orthorhombic Ta-Nb-Ir-Pd compound TaNbIrPd [Pmmm] / r2SCAN / Drude plasma energy ħΩ_p 6.56 eV / RMS Fermi velocity 6.11 ×10⁵ m/s / ρ0 × λ 7.47 ×10⁻¹⁶ Ω m² / ħω_p,min 6.36 eV / plasma frequency along the direction where it is highest 6.83 eV / ρλ product along the best axis 7.26 ×10⁻¹⁶ Ω m²
HfAu4 [Pnma] / r2SCAN / density of states at the Fermi level with spin-orbit coupling 0.29 per eV per atom
trigonal copper scandium chromium oxide (Cu2ScCrO4) [P-3m1] / r2SCAN+U / valence-band effective DOS at 300 K 1e+21 per cm³ / separation of the two highest valence bands in the VBM spin channel 0.00 eV / energy distance to the opposite-spin VBM 0.08 eV
cubic Li-Sc-Ni-Sn compound LiScNiSn [F-43m] / r2SCAN+SOC / spin-orbit-induced spin splitting in the valence band 3 meV / spin-orbit-induced spin splitting in the conduction band 2 meV
Zr(NH2)2F2 [C2/m] / HSE06 / computed minimum direct band gap 4.35 eV / computed band gap including spin-orbit coupling 4.23 eV
double perovskite Pr2MgIrO6 / r2SCAN / avg. Bader charge (Pr) 2.21 e / avg. Bader charge (Mg) 1.76 e / avg. Bader charge (Ir) 1.69 e / avg. Bader charge (O) -1.31 e
orthorhombic lanthanum scandium telluride (LaSc4Te6) [Cmcm] / r2SCAN+rVV10 / cell volume per atom 27.9 Å³/atom
orthorhombic Fe-Co-Al compound FeCoAl2 [Pmma] / r2SCAN / shear modulus 97.3 GPa / elastic modulus (E) 236 GPa / Poisson ratio 0.21 / D_calc 5.94 g/cm^3 / bulk modulus (K) 138 GPa / AU 1.2
Ba4Sr4Ca5 [I4/m] / r2SCAN / Drude plasma energy ħΩ_p 1.16 eV / RMS Fermi velocity 1.96 ×10⁵ m/s / ρ0 × λ 82.6 ×10⁻¹⁶ Ω m² / ħω_p,min 1.08 eV / plasma frequency along the direction where it is highest 1.31 eV / ρλ product along the best axis 62.2 ×10⁻¹⁶ Ω m²
triclinic lithium tantalum oxide (Li8TaO6) [P-1] / r2SCAN / dE_g/dP -12.6 meV/GPa / computed dE_g/d ln V 1.34 eV / computed change in the smallest direct energy gap per unit volumetric strain 1.17 eV / relative change in magnetic moment per unit volumetric strain, (dM/M)/(dV/V) 0.19 / bulk modulus (K) 106 GPa
orthorhombic lanthanum bismuth sulfide (La4Bi2S9) [Pnma] / r2SCAN+rVV10 / incompressibility 74 GPa
trigonal Li-Y-Rh compound LiY3Rh2 [P-3m1] / r2SCAN / average Bader volume per Li atom 3.8 Å^3 / average Bader volume per Y atom 17.3 Å^3 / average Bader volume per Rh atom 34.8 Å^3